Simulation summary

## PtSeTe [P3m1], P3m1 order with 75% unlike pairs
PET-OMAD-S (machine-learned potential) results
remark: doubtful: it includes the strain energy of another functional's geometry
energy relative to the P-3m1 order with 50% unlike pairs: -2.686 meV/atom